DFT results

- BeNi4Si (201) (space group C2/m, no. 12), spin-paired calculation: DFT (r2SCAN) surface formation energy 2.36 J/m^2
- SnTiRa2O6 (331) (space group Fm-3m, no. 225): DFT (r2SCAN) surface formation energy 1.37 J/m^2
- OsBe (space group P-6m2), (0001) surface: DFT (r2SCAN) surface formation energy 2.49 J/m^2
- PbIn2Li (111) (space group P4/mmm, no. 123): DFT (r2SCAN) surface formation energy 0.38 J/m^2
- L12 Ni3Ti (100) (space group Pm-3m, no. 221), spin-paired calculation: DFT (r2SCAN) surface formation energy 2.64 J/m^2
- SiOS (space group P212121), (011) surface: r2SCAN+D4 surface formation energy 1.17 J/m^2
- CuCOBF4 (0001) (space group R3m, no. 160): r2SCAN+U+rVV10 surface formation energy 0.11 J/m^2
- OsRuRe (113) (space group Ama2, no. 40): DFT (r2SCAN) surface formation energy 3.54 J/m^2
- Mo3C2 (11-23) (space group R-3c, no. 167): DFT (r2SCAN) surface formation energy 2.44 J/m^2
- LuScNi4B4C2 (space group P4/mmm), (111) surface, no spin: DFT (r2SCAN) surface formation energy 1.95 J/m^2
- Al3Zn3N5 (10-11) (space group R3m, no. 160): DFT (r2SCAN) surface formation energy 1.70 J/m^2
- lead scandium antimonate (0001) (space group R3, no. 146): DFT (r2SCAN) surface formation energy 0.04 J/m^2
- ZnLi2Te2 (011) (space group Fdd2, no. 43): r2SCAN+rVV10 surface formation energy 0.40 J/m^2
- AgGe2P3 (space group Imm2), (101) surface: r2SCAN+rVV10 surface formation energy 0.65 J/m^2
- Zr3Y4O12 (11-1) (space group C2/m, no. 12): DFT (r2SCAN) surface formation energy 0.95 J/m^2
- MgNiSi (space group Pnma), (112) surface, no spin: DFT (r2SCAN) surface formation energy 1.33 J/m^2